Computed values

Formula & Case & Theory & Remark & Al 2p3/2 binding energy (referenced to the vacuum level of the adsorbate-free surface, calibrated to one measured line) [eV] \\
\hline
amorphous Al$_2$O$_3$ with a surface fluorine density of 7.2 nm⁻² & surface Al atom (bonded to 3 O and F, and to Cl of the adsorbate; 1.4 Å below the adsorbate-free surface's top heavy atom) beside intact adsorbed BCl3, adsorbed at an areal density of 0.90/nm² & r²SCAN ΔSCF on r²SCAN+rVV10 geometries & its lab check passed, but had no case like this; one small patch, and a learned potential made the glass; the surface is metastable, as it has a lower form; partly dissociated, with a bond stretched by over 18%; its calibration, in a metal, may not carry over; at best metastable, as a reacted form is lower; a bond of the surface opens & 81.63 \\